| Compound | Space group | Case | Method | Remark | Result |
|---|---|---|---|---|---|
| pristine α-Al$_{2}$O$_{3}$(0001) | - | ordered monolayer of the phosphonic acid C6H6F9O3P (R-PO(OH)2 → RPO3H* + H*, R = 1H,1H,2H,2H-perfluorohexyl, H* on a surface anion), packing density 2.04 molecules/nm², 2 per supercell | optB88-vdW on rev-vdW-DF2 geometries | this kind of calculation missed its lab check; such changes were mostly too negative; protons moved, so the layer isn't quite the equation's product; includes a rearrangement of the surface | change in work function on coating (the step in the vacuum level, with no band bending) 0.30 eV |
| amorphous In-Ga-Zn-O (In:Ga:Zn = 10:1:1) | - | O atom (bonded to 2 In and 1 Ga; 2.93 Å from the defect) at an O vacancy holding two H (charge 0; as two H on metals; the missing O was bonded to 3 In; nearest metals In at 1.7 Å, In at 2.3 Å, In at 2.3 Å, In at 3.1 Å and In at 3.6 Å) | HSE06 on r²SCAN geometries | such values missed their lab check; a learned potential made the glass | quadrupole coupling C_Q of ¹⁷O 5.17 MHz |
| exchange reaction MoCl$_{4}$(g) + SiH$_{2}$Cl$_{2}$(g) → MoHCl$_{3}$(g) + SiHCl$_{3}$(g) | - | - | ωB97M-V//ωB97X-D3(BJ) | not checked against measurements | reaction enthalpy at 298 K 3.3 kJ/mol; Gibbs energy of reaction at 100 °C and 1 bar 0.0 kJ/mol; Gibbs energy of reaction at 200 °C and 1 bar -1.4 kJ/mol; Gibbs energy of reaction at 300 °C and 1 bar -3.0 kJ/mol; Gibbs energy of reaction at 400 °C and 1 bar -4.6 kJ/mol |
| orthorhombic (oIII, Pca2_1) ZrO$_{2}$ with 1.56% of its oxygen sites left vacant without charge compensation | - | homogeneous switching via polar/spacer layer exchange, stress-free Zr$_{32}$O$_{63}$ cell | DFT (LDA) | not checked against measurements | switching barrier 39.0 meV per formula unit; energy of the reversed state relative to the start, with the dopants left in place 6.1 meV per formula unit; spontaneous polarization (half the charge switched along c) 57.3 μC/cm² |
| reaction AlH(iPr-amd)* → AlH* + iPr-amd* on Cu(111) | - | iPr-amd: N,N'-diisopropylacetamidinate | harmonic transition-state theory on RPBE//rev-vdW-DF2 | DFT didn't follow the whole path | log10 of the forward rate constant in s⁻¹ (200 °C) -11.6; log10 of the forward rate constant in s⁻¹ (300 °C) -7.5; log10 of the forward rate constant in s⁻¹ (400 °C) -4.6; log10 of the backward rate constant in s⁻¹ (300 °C, per site at unit coverages) 10.4 |
| a single Co adatom at a B step (with a triangular microfacet) of Rh(111) | - | - | DFT-PBEsol | - | energy at the step's foot relative to the terrace -0.781 eV |
| two-atom system of uncharged Ge and Zr in free space | - | CM-frame energies, classical scattering off the repulsive wall of the lowest electronic state found | scalar-relativistic Hartree-Fock | not checked against measurements | momentum-transfer cross section (at 100 eV) 4.49 Å²; momentum-transfer cross section (at 300 eV) 2.72 Å²; momentum-transfer cross section (at 1000 eV) 1.45 Å²; momentum-transfer cross section (at 3000 eV) 0.776 Å² |
| the gas-phase dissociation HfCpMe3⁺ → HfMe3⁺ + Cp | - | - | ωB97M-V//ωB97X-D3(BJ) | not checked against measurements | dissociation energy at 0 K 2.58 eV |
| isolated Cu atom on substrate-free 1T-PtSe$_{2}$ single layer with a cross-layer Se vacancy pair on nearest-neighbour top and bottom sites | - | - | r²SCAN+rVV10 | this method missed its lab check; may not be converged | energy relative to the free atom (at the transition state for passing through) -3.19 eV; energy relative to bulk Cu (at the transition state for passing through) 0.95 eV; energy relative to an adatom on the pristine sheet (at the transition state for passing through) -1.07 eV |
| a free-standing (100) film of 6 cation layers cut from polar orthorhombic (Pca21) HfO2 | - | polar axis c, with 2 HCl taken up on each face per 25 Å² cell | PBEsol on r²SCAN+rVV10 geometries | not checked against measurements; sensitive to the arrangement of H | magnitude of the difference between its faces' vacuum levels 0.00 eV |
| the gas-phase reaction GaMe2I → GaMeI + Me | - | - | a collision-limit estimate on ωB97M-V//PBE0-D3(BJ) | not checked against measurements | log10 of an upper bound on the high-pressure rate constant in s⁻¹ (200 °C) -15.5; log10 of an upper bound on the high-pressure rate constant in s⁻¹ (300 °C) -9.6; log10 of an upper bound on the high-pressure rate constant in s⁻¹ (400 °C) -5.4 |
| rutile-structured TiO$_{2}$ with Ti-site Ge substitution (1 in 8 f.u.) | - | (110) thin film at an equibiaxial strain of +2%, C2/m phase, axes of the rutile prototype with a ≤ b | PBEsol on r²SCAN+rVV10 geometries | not checked against measurements; for one orientation of the dopants | mean Born effective charge of Ti along a 5.87 e; mean Born effective charge of Ti along b 5.87 e; mean Born effective charge of Ti along c 7.22 e; mean Born effective charge of Ge along a 4.87 e; mean Born effective charge of Ge along b 4.87 e; mean Born effective charge of Ge along c 5.31 e |
| polar orthorhombic (Pca21) Hf0.5Zr0.5O2 with Er on 12.5% of the cation sites and compensating vacancies on 3.12% of the O sites | - | stress-free, one quasi-random Hf14Zr14Er4O62 cell, single domain, axis 1 the long one and 3 along the polarization as counted from fluorite | DFT (LDA) | not checked against measurements; functionals disagree widely | piezoelectric constant e33 -0.76 C/m² |
| clean TiN (100) facet | - | tetrakis(dimethylamido)molybdenum adsorbed on a full inhibitor layer of acetic acid (bound by AcOH → C2H3O2* + ½ H2; 5.6 per nm²), less one molecule per cell,, A = 1.78 nm² per cell | transition-state theory on r²SCAN+rVV10 | not checked against measurements; its electronic state is in doubt; with estimated vibrations | Arrhenius activation energy of molecular desorption (250 °C) 0.94 eV; log10 of the prefactor of molecular desorption in s⁻¹ (250 °C) 18.6; log10 of the rate constant of molecular desorption in s⁻¹ (150 °C) 7.4; log10 of the rate constant of molecular desorption in s⁻¹ (250 °C) 9.6; log10 of the rate constant of molecular desorption in s⁻¹ (350 °C) 11.0 |
| wurtzite AlN with Mg on 8.33% of the cation sites and Ti on 8.33% of the cation sites | - | (0001) film at +3% biaxial strain, one quasi-random Al40Mg4Ti4N48 cell | DFT-PBEsol | not checked against measurements | lattice constant a 3.250 Å; lattice constant c 4.845 Å |
| surface reaction MoO$_{2}$Br$_{2}$(ads) + SiI$_{3}$(ads) → MoO$_{2}$Br(ads) + SiBrI$_{3}$(ads) on Si-terminated tetragonal MoSi$_{2}$(112) | - | - | rev-vdW-DF2 | this method puts whole depositions too far uphill; the surface itself rearranges | reaction energy (each species adsorbed separately) 0.49 eV |
| the reaction cymene* → cyclo[C(CH(CH2)(CH3))CHCHC(CH3)CHCH]* + H* on Ru(10-15) | - | cymene: p-cymene | rev-vdW-DF2 | not checked against measurements | reaction energy (each species adsorbed separately) -0.39 eV |
| tungsten silicide WSi$_{2}$ | I4/mmm | Al diffusing by the vacancy mechanism, substitutional on the Si site, paired with V_Si | PBEsol on r²SCAN geometries | not checked against measurements; may not be converged with the cell's size | solute-vacancy binding energy (positive if they attract) -0.16 eV |
| uncovered (110) face of molybdenum | - | O atom (bonded to C, and to 2 Mo of the surface) of intact adsorbed CF3COOH, surface coverage 0.89 nm⁻² | r²SCAN ΔSCF on r²SCAN+rVV10 geometries | not checked against measurements | core-level O 1s binding-energy shift (relative to O bonded to C in gaseous CF3COOH, after adding the adsorbate-free surface's work function) -3.41 eV; initial-state part of the O 1s shift (relative to O bonded to C in gaseous CF3COOH, after adding the adsorbate-free surface's work function) 0.65 eV; final-state (screening) part of the O 1s shift (relative to O bonded to C in gaseous CF3COOH, after adding the adsorbate-free surface's work function) -4.06 eV |
| O3 adsorbed on bare monoclinic ZrO2(-111) | - | coverage 0.75 per nm², intact | HSE06-D3//r²SCAN+rVV10 | - | adsorption energy (negative if bound) -1.01 eV |
| a-InZnO (In:Zn = 1:1) | - | O atom (bonded to 3 In and 1 Zn; 3.50 Å from the defect) at an O vacancy (charge 0; the missing O was bonded to 3 In and 1 Zn; nearest metals Zn at 1.8 Å, In at 2.0 Å, In at 2.5 Å, In at 2.7 Å and Zn at 2.8 Å) | DFT-r2SCAN | such values missed their lab check; a learned potential made the glass | quadrupole coupling C_Q of ¹⁷O -3.60 MHz; field-gradient asymmetry η 0.55 |
| N dangling bond (backed by two Si) near the interface of Si$_{3}$N$_{4}$ on Si(001) | - | 1.6 Å into the amorphous Si3N4 from interface 1, total charge 0, reaction: N• + H2 → N-H + H | HSE06 + transition-state theory with a kT/h prefactor | one path at one site in one model; the dangling bond's spin starts on another atom; the bonds that change differ from those named; not checked against measurements | log10 of the zero-point-corrected forward rate per second (at 125 °C) -2.1; log10 of the zero-point-corrected forward rate per second (at 400 °C) 4.3; log10 of the zero-point-corrected reverse rate per second (at 125 °C) 2.7; log10 of the zero-point-corrected reverse rate per second (at 400 °C) 7.1 |
| gas-phase reaction SbMe2(NMe2) → SbMe2 + NMe2 | - | - | a collision-limit estimate on r²SCAN-D4//PBE0-D3(BJ) | not checked against measurements | log10 of an upper bound on the high-pressure rate constant in s⁻¹ (200 °C) -2.4; log10 of an upper bound on the high-pressure rate constant in s⁻¹ (300 °C) 1.3; log10 of an upper bound on the high-pressure rate constant in s⁻¹ (400 °C) 3.9 |
| AlMe3 adsorbed on amorphous SiO2 with 4.1 OH per nm² | - | molecular adsorbate, areal density 0.69 nm⁻² | rev-vdW-DF2//r²SCAN+rVV10 | the same calculation in r2SCAN+rVV10 missed its lab check; one small patch, and a learned potential made the glass; counts from the monomer, though the vapour can be largely dimers; the surface is metastable, as it has a lower form; at best metastable, as a reacted form is lower in r2SCAN+rVV10 | adsorption energy (negative if bound) -0.95 eV |